First-principles data

1. reaction Ni(Me-amd)* + H* → Ni* + HMe-amd* on Ni/Si-terminated NiSi(010) (axes b < a < c), HMe-amd: N,N'-dimethylacetamidine, Me-amd: N,N'-dimethylacetamidinate: rev-vdW-DF2 (remark: the saddle is only one stage's, and another may be higher; DFT didn't follow the whole path) TS Ni···N distance (bond cleavage) 2.03 angstrom, forming N-H bond distance at the TS 1.39 angstrom, abs(ν<sub>imag</sub>) at the TS, rigid slab 960 1/cm, net atomic Bader charges summed over the adsorbate in the transition state -0.55 e, zero-point energy contribution to the forward activation barrier -0.07 eV